DFT results

Within r²SCAN, an O atom (bonded to 2 Ga; 3.48 Å from the defect) at interstitial H (charge -1; as H on metal; nearest metals Zn at 1.6 Å, Zn at 1.7 Å, In at 3.2 Å, In at 3.4 Å and Zn at 3.4 Å) in a-InGaZnO<sub>4</sub> (low density, 5.53 g/cc) (remark: such values missed their lab check; a learned potential made the glass; usually not the lowest form at this charge) is found to have a ¹⁷O C_Q of 4.89 MHz and an EFG asymmetry parameter η of 0.86.